DFT results

With PBEsol on HSE06 geometries, we obtain for Pd on C's site in C (space group Fd-3m) (charge 0, spin 1, about C3v symmetry, nucleus: C with 4 C at 1.54 to 1.56 Å, 2.95 Å from the atom with the most spin, mean of 3 alike) an isotropic ¹³C hyperfine coupling a of 6.67 MHz, an axial ¹³C hyperfine coupling b (A∥ = a + 2b) of -0.53 MHz and a net spin on the atom (in its Voronoi cell) of 0.018 electrons.